DFT results

GaIn3N2Sb2 [Pm] by rSCAN (remark: doubtful: it includes the strain energy of another functional's geometry) -> E_f -0.02 eV/atom
Sn3Ge7Pb2 [Cm] by r2SCAN -> E_f 0.16 eV/atom
LiMnIrO6 [P-31m] by r2SCAN -> E_f -1.19 eV/atom
La3YIn4 [P4/mmm] by OFR2 (remark: doubtful: it includes the strain energy of another functional's geometry) -> E_f -0.59 eV/atom
WCoNiCu [Pmmm] by PBEsol -> E_f 0.23 eV/atom
RbCuInF6 [P-31m] by r2SCAN -> E_f -2.41 eV/atom
AgAuSnO2 [C2/c] by MACE-MPA-0 (machine-learned potential) -> E_f -0.66 eV/atom
Sn3Si4C3 [R3m] by PET-OMat-S (machine-learned potential) -> E_f 0.57 eV/atom
SrCa3Pt2Pd [R-3m], R-3m order with 25% unlike pairs by HSE06 (remark: doubtful: it includes the strain energy of another functional's geometry) -> E_f -0.78 eV/atom
Ga5Al3As8 [R3m], R3m order with 38% unlike pairs by r2SCAN -> E_f -0.52 eV/atom
Ba2Ag2HfS5 [C2/m] by PBEsol -> E_f -1.40 eV/atom
Cd5Mg2Se2Te5 [R3m] by PBEsol -> E_f -0.56 eV/atom